Simulation summary

- Hf$_{2}$V$_{2}$C$_{3}$(001) surface (space group C2/m), d$_{slab}$ = 14.9 Å: HSE06 theoretical bandgap 0.00 eV
- SrMgGe(001) surface (space group Pnma), d$_{slab}$ = 8.5 Å: PBEsol theoretical bandgap 0.00 eV
- MgHgBeS$_{3}$(11$\bar{2}$0) surface (space group P3m1), d$_{slab}$ = 3.9 Å: r2SCAN theoretical bandgap 2.86 eV
- MgCd$_{3}$Se$_{2}$Te$_{2}$ (space group Cm): B3PW91 theoretical bandgap 1.98 eV
- YZrGe, film with its surfaces parallel to the (100) planes, with a thickness of about 8 Å, orientation given in the ordered crystal's own axes: HISS theoretical bandgap 0.00 eV
- Pt$_{8}$ZnCd$_{5}$Al$_{2}$ (space group Amm2): r2SCAN theoretical bandgap 0.00 eV
- Gd2Ni8SiGe (space group Immm): HSE06 theoretical bandgap 0.00 eV
- ScIn3S6 (space group P21/m), (010) surface, 3.8 Å film: HSE06 theoretical bandgap 2.61 eV
- YScAgCu (space group P4mm): HSE06 theoretical bandgap 0.00 eV
- W$_{4}$Mo$_{3}$ (space group R3m): r2SCAN theoretical bandgap 0.00 eV
- MgZr$_{2}$Au$_{3}$ (space group P4/mmm): HSE06 theoretical bandgap 0.00 eV
- Mg$_{2}$Rh$_{3}$Si(010) surface (space group Cmmm), d$_{slab}$ = 12.7 Å: HSE06 theoretical bandgap 0.00 eV